According to HSE06 ΔSCF on r²SCAN+rVV10 geometries, a C atom (in C6H14NSi; bonded to 2 H and 2 C; one of 2 alike) of the adsorbed product of the step O-H* + SiMe3(NC4H8) → O-SiMe2(NC4H8)* + CH4 on (101) surface of α-cristobalite SiO2 with a single-silanol density of 4.9 nm⁻² (adsorbed at a surface density of 0.61 × 10¹⁴ per cm²) (remark: not checked against measurements; the product may have lower forms) has a core-level C 1s binding-energy shift (relative to C bonded to 2 H and 2 C in gaseous SiMe3(NC4H8)) of 0.01 eV.
According to PBEsol ΔSCF on r²SCAN+rVV10 geometries, a C atom (in C12H33HfN4; bonded to 2 H, N and C; C-N 1.46 Å, C-C 1.53 Å; one of 3 alike) of reacted Hf(NEtMe)4 (turned into C12H33HfN4 (with H from the slab, on O)) on a-Al2O3 (7.2 OH/nm²) (adsorbed at a surface density of 0.45 × 10¹⁴ per cm²) (remark: not checked against measurements; one small patch, and a learned potential made the glass; the surface is metastable, as it has a lower form; other products may be lower) has a core-level C 1s binding-energy shift (relative to C bonded to 2 H, N and C in gaseous Hf(NEtMe)4) of -0.08 eV.